{"formula": "tetragonal Ti₃Pd₂", "sg": "#123", "xc": "r2SCAN", "formation energy per atom [eV atom⁻¹]": -0.4}
{"formula": "tetragonal Cu₂ZnSnS₄ (copper zinc tin sulfide)", "sg": "#121", "xc": "r2SCAN", "average atomic basin volume of copper from Bader analysis [Å^3]": 13.9, "average atomic basin volume of zinc from Bader analysis [Å^3]": 13.2, "average atomic basin volume of tin from Bader analysis [Å^3]": 18.6, "average atomic basin volume of sulfur from Bader analysis [Å^3]": 24.7}
{"formula": "CaAg4Ga2", "sg": "P42/mnm", "xc": "r2SCAN", "product of resistivity and electron mean free path along the least favourable axis [×10⁻¹⁶ Ω m²]": 15.2}
{"formula": "Sc3Pt2", "sg": "R-3", "xc": "r2SCAN", "reflectance trough wavelength [nm]": 410, "reflectivity at the dip wavelength [%]": 35}
{"formula": "tetragonal Ca₂MgPd₃Ga₄", "sg": "#115", "xc": "r2SCAN", "calculated band gap E_g [eV]": 0.0}
{"formula": "C9H16B9CoP2", "sg": "P-1", "xc": "r2SCAN+rVV10", "average Co Bader charge [e]": 0.49, "average B Bader charge [e]": 0.59, "average C Bader charge [e]": -0.07, "average P Bader charge [e]": -0.18, "average H Bader charge [e]": -0.30}
{"formula": "Sc3Hf3MnSb2", "sg": "P-62m", "xc": "r2SCAN", "magnetic moment per atom [μ_B/atom]": 0.3}
{"formula": "cubic PrMg", "sg": "#221", "xc": "r2SCAN", "number of 5d electrons per praseodymium atom in filled states": 2.7, "Pr 5d-band center vs. E_F (occupied states) [eV]": -1.07}
{"formula": "monoclinic LiSrLuS₃", "sg": "#12", "xc": "r2SCAN+SOC", "hole-band spin splitting [meV]": 0.00, "valence-band spin-splitting strength α_v [eV Å]": 0.00, "CB spin splitting [meV]": 0.00, "k-linear conduction-band spin-splitting coefficient [eV Å]": 0.00}
{"formula": "orthorhombic CaPd₂P", "sg": "#63", "xc": "r2SCAN", "C_abs/V of a small sphere in water (400–700 nm) [μm²/μm³]": 22, "C_abs/V of a small sphere in water (700–1350 nm) [μm²/μm³]": 7.8}
{"formula": "hexagonal ThNi₂Al₃", "sg": "#191", "xc": "r2SCAN", "number of 3p electrons per aluminum atom in filled states": 2.3, "Al 3p-band center vs. E_F (occupied states) [eV]": -3.29}
{"formula": "monoclinic La₄BiSb₂Se", "sg": "#10", "xc": "r2SCAN+rVV10", "modulus of rigidity [GPa]": 34.0, "Young's modulus [GPa]": 85.8, "Poisson's ratio": 0.26, "mass density [g/cm³]": 6.73, "hydrostatic bulk modulus [GPa]": 59.9, "universal anisotropy index A^U": 1.6}
{"formula": "trigonal KPbVCl₆", "sg": "#149", "xc": "r2SCAN+U+rVV10", "number of 3p electrons per potassium atom in filled states": 6.0, "band center ε_3p − E_VBM of occupied K states [eV]": -12.33, "number of 6s electrons per lead atom in filled states": 2.0, "band center ε_6s − E_VBM of occupied Pb states [eV]": -6.38, "number of 6p electrons per lead atom in filled states": 1.2, "number of 3d electrons per vanadium atom in filled states": 3.4}
{"formula": "YAu4Bi", "sg": "F-43m", "xc": "r2SCAN", "Re(ε) at 633 nm": 0.61, "imaginary part of the dielectric function at 633 nm": 33}
{"formula": "Zr3AlCN", "sg": "P-3m1", "xc": "r2SCAN", "B_0 [GPa]": 161}
{"formula": "cubic Co₇Pd", "sg": "#225", "xc": "r2SCAN", "average atomic basin volume of palladium from Bader analysis [Å^3]": 14.6, "average atomic basin volume of cobalt from Bader analysis [Å^3]": 11.0}
{"formula": "monoclinic Rb₂MnNp₂S₆", "sg": "#12", "xc": "r2SCAN+rVV10", "splitting between the top valence band and the next same-spin band [eV]": 0.11}
{"formula": "monoclinic RbO₃ (rubidium ozonide)", "sg": "#4", "xc": "r2SCAN", "formation energy per atom [eV atom⁻¹]": -0.7}
{"formula": "Cs2CuVSe4", "sg": "Fddd", "xc": "r2SCAN+rVV10", "volume [Å³ per atom]": 31}
{"formula": "rhombohedral Li(O₂)₄", "sg": "#166", "xc": "r2SCAN", "modulus of rigidity [GPa]": 11.2, "Young's modulus [GPa]": 28.2, "Poisson's ratio": 0.26, "mass density [g/cm³]": 2.05, "hydrostatic bulk modulus [GPa]": 19.1, "universal anisotropy index A^U": 0.38}
{"formula": "monoclinic CaMo₅O₈", "sg": "#14", "xc": "r2SCAN+U", "formation energy per atom [eV atom⁻¹]": -1.9}
{"formula": "tetragonal CaMnCuGe₂", "sg": "#119", "xc": "r2SCAN", "shortest Cu–Ge bond length [Å]": 2.49, "shortest Mn–Ge bond length [Å]": 2.49, "shortest Ca–Ge bond length [Å]": 3.19}
{"formula": "CuAg12In3", "sg": "P4/mmm", "xc": "r2SCAN", "bare conduction-electron plasma energy E_p [eV]": 7.71, "lowest of the three principal unscreened plasma energies [eV]": 7.28, "plasmonic FOM (−Re ε/Im ε) at 633 nm": 3.2, "solar absorptance of an opaque sample [%]": 15, "visible transmittance T_vis at a film thickness of 10 nm [%]": 42, "spectral width of the hyperbolic regime [eV]": 0.00}
{"formula": "monoclinic TlCaVBr₆", "sg": "#15", "xc": "r2SCAN+U+rVV10", "formation energy per atom [eV atom⁻¹]": -1.4}
{"formula": "monoclinic Zr₂NiCu", "sg": "#6", "xc": "r2SCAN", "number of 4d electrons per zirconium atom in filled states": 3.2, "Zr 4d-band center vs. E_F (occupied states) [eV]": -2.12, "number of 3d electrons per nickel atom in filled states": 8.8, "Ni 3d-band center vs. E_F (occupied states) [eV]": -2.34, "number of 3d electrons per copper atom in filled states": 9.6, "Cu 3d-band center vs. E_F (occupied states) [eV]": -3.87}
{"formula": "monoclinic Ca₂Ga₃Si", "sg": "#8", "xc": "r2SCAN", "L* value": 76, "CIELAB red-green coordinate a*": 1, "CIELAB yellow-blue coordinate b*": -9, "CIE 1976 a,b chroma": 9}
{"formula": "cubic ScAgZnGa", "sg": "#216", "xc": "r2SCAN", "calculated band gap E_g [eV]": 0.0}
{"formula": "Zr3Rh2IrAl3", "sg": "P-62m", "xc": "r2SCAN", "interband part of Im ε(ω) at a photon energy of 0.5 eV": 70, "interband part of Im ε(ω) at a photon energy of 0.75 eV": 36, "interband part of Im ε(ω) at a photon energy of 1 eV": 29, "interband part of Im ε(ω) at a photon energy of 1.25 eV": 19, "interband part of Im ε(ω) at a photon energy of 1.5 eV": 20, "interband part of Im ε(ω) at a photon energy of 2 eV": 23}
{"formula": "La2V3Si4", "sg": "P21/c", "xc": "r2SCAN", "volume [Å³ per atom]": 18}
{"formula": "triclinic C₁₁H₁₆ClNO₃", "sg": "#2", "xc": "r2SCAN+rVV10", "effective mass m_n* for electrons 2° away from the a axis [m_e]": 11}
{"formula": "rhombohedral Sn₇SBr₁₂", "sg": "#148", "xc": "r2SCAN+rVV10", "average Sn Bader charge [e]": 1.16, "average S Bader charge [e]": -1.07, "average Br Bader charge [e]": -0.59}
{"formula": "monoclinic MnIr₂", "sg": "#8", "xc": "r2SCAN", "average Mn Bader charge [e]": 0.85, "average Ir Bader charge [e]": -0.42}